First-principles data

Compound & Space group & Functional & Remark & Result \\
\hline
Cd$_{2}$Hg$_{2}$Te$_{5}$Zn & I$\bar{4}$m2 & r²SCAN+SOC & The undoped crystal's own electrons and holes change the coefficient by 10 μV/K or more up to 10¹⁹ per cm³ at 600 K and up to 10¹⁹ at 900 K, and the second set's often at heavier doping and lower temperature too. Those values, of which some even have their sign reversed, hang on the gap, and on giving electrons and holes the same relaxation time. r2SCAN usually makes a gap too narrow. HSE06 gives these bands a gap of 0.60 eV & intrinsic carrier concentration n$_{i}$ at T = 300 K 8.8e+15 cm⁻³; intrinsic carrier concentration n$_{i}$ at T = 600 K 3.9e+17 cm⁻³; intrinsic carrier concentration n$_{i}$ at T = 900 K 1.9e+18 cm⁻³ \\
Al$_{3}$Fe & P4$_{2}$/mnm & HSE06+SOC & - & intrinsic carrier concentration n$_{i}$ at T = 300 K 1.1e+14 cm⁻³; intrinsic carrier concentration n$_{i}$ at T = 600 K 1.9e+17 cm⁻³; intrinsic carrier concentration n$_{i}$ at T = 900 K 3.3e+18 cm⁻³ \\
AsIn$_{3}$Te$_{3}$ & Cm & r²SCAN+SOC & The undoped crystal's own electrons and holes change the coefficient by 10 μV/K or more up to 10¹⁸ per cm³ at 300 K, up to 10¹⁹ at 600 K and up to 10²⁰ at 900 K, and the second set's often at heavier doping and lower temperature too. Those values, of which some even have their sign reversed, hang on the gap, and on giving electrons and holes the same relaxation time. r2SCAN usually makes a gap too narrow. HSE06 gives these bands a gap of 0.37 eV & intrinsic carrier concentration n$_{i}$ at T = 300 K 4.3e+17 cm⁻³; intrinsic carrier concentration n$_{i}$ at T = 600 K 3.5e+18 cm⁻³; intrinsic carrier concentration n$_{i}$ at T = 900 K 1e+19 cm⁻³ \\
AuCsSe$_{3}$ & C2/c & HSE06+SOC & - & intrinsic carrier concentration n$_{i}$ at T = 900 K 2.2e+15 cm⁻³ \\